Simulation summary

compound, space group, case, experiment, functional, remark, result
CuIn3As2Se2, P-4m2, -, -, "r2SCAN+rVV10, with independent particles", -, extinction coefficient k of the film at 365 nm 1.26; film n at 365 nm 3.19
YRh3(0001) slab, P6_3/mmc, -, -, r²SCAN, -, surface energy 2.0 J/m2
Ba4In2Te2Se5, P4/mbm, -, -, r²SCAN, -, "r2SCAN phonon thermal conductivity in the a direction at 300 K from Boltzmann transport theory 0.84 W m-1 K-1; phonon thermal conductivity along b at 300 K from r²SCAN Boltzmann transport calculations 0.84 W m-1 K-1; κL along c at 300 K (r2SCAN-BTE) 0.83 W m-1 K-1; phonon MFP at 50% of cumulative κL at 300 K from the Boltzmann transport equation with r2SCAN 16.9 nm; κL (avg., isotopically pure, 300 K, r2SCAN-BTE) 0.85 W m-1 K-1; r2SCAN BTE 4ph share of heat-carrying phonon scattering at T = 300 K 10.1 %"
SrDy3Mn4Si4, P4mm, -, -, r2SCAN+DMFT at 600 K with a fixed double counting, -, "sensitivity of the electrical resistivity to a factor-of-ten decrease in the assumed scattering rate 3 %; thermoelectric power factor S²σ of the paramagnetic phase at 600 K from DMFT 0.1 μW/(cm K²); κel (DMFT, PM phase, T = 600 K) 5.4 W m-1 K-1"
Dy2BC, Cmcm, spin-orbit: if heavy, -, isotropic Eliashberg theory in r2SCAN, -, "isotropic Eliashberg Tc (r2SCAN, SOC-corrected where applicable) 14.2 K"
chromium metaphosphate, Cc, -, -, r2SCAN+U, the magnetic order is undecided, net magnetization 0.2 μB/atom
V5Cr, Cmmm, -, -, "Meep, on r2SCAN", -, WGP extinction ratio at 365 nm 44.6 dB; transmission of the wire grid at 365 nm 62 %
Mn2FeWO6, P1, -, -, r2SCAN+U, -, largest atomic magnetic moment 4.17 μB; μ0M 0.00 T; energetic preference for ferromagnetism over the lowest-lying alternative ordering -27 meV per magnetic atom
strontium zinc oxide, Pnma, -, -, r²SCAN, -, "r2SCAN phonon thermal conductivity in the a direction at 300 K from Boltzmann transport theory 5.26 W m-1 K-1; phonon thermal conductivity along b at 300 K from r²SCAN Boltzmann transport calculations 6.48 W m-1 K-1; κL along c at 300 K (r2SCAN-BTE) 3.89 W m-1 K-1; phonon MFP at 50% of cumulative κL at 300 K from the Boltzmann transport equation with r2SCAN 24.9 nm; κL (avg., isotopically pure, 300 K, r2SCAN-BTE) 5.27 W m-1 K-1; r2SCAN BTE 4ph share of heat-carrying phonon scattering at T = 300 K 6.0 %"
Pd8Ge2Si(11-2) slab, C2/m, -, -, r²SCAN, -, surface energy 1.4 J/m2
clinopyroxene magnesium metagermanate, -, -, -, harmonic phonons in HSE06 (as a correction to r2SCAN's), -, "⟨ωph⟩ (HSE06) 420 cm-1; ZPE (HSE06) 78.2 meV/atom; HSE06 frequency of the lowest cell-doubling zone-boundary mode (imaginary modes shown as negative) 82 cm-1; highest HSE06 phonon frequency 917 cm-1; 1D u_rms (O, 0 K, HSE06) 0.0533 angstrom; O mean force constant ⟨F⟩ from HSE06 279 N/m"
SnGe3, P-4m2, -, -, r²SCAN, -, net magnetization 0.0 μB/atom
W3Mo(110) slab, Fm-3m, -, -, r²SCAN, -, surface energy 3.4 J/m2
HgSnS3, Cmc2_1, -, -, HSE06+D3, -, formation energy -0.3 eV/atom
CrVO4, C2/m, -, -, Boltzmann equation in r2SCAN+U, -, off-diagonal share of the phonon thermal conductivity at 300 K in an r2SCAN+U BTE calculation 5.62 %; average phonon linewidth-to-frequency ratio at 300 K from the Boltzmann transport equation with r2SCAN+U 2.11 %
calcium titanium oxide, R-3c, -, "CaTiO3 (perovskite, Pnma): size of the birefringence = 0.017 (at 589 nm), refractive index = 2.34 (mean index)", "B3LYP, of the electrons alone, at long wavelengths", -, birefringence Δn 0.017; index of refraction (n) 2.272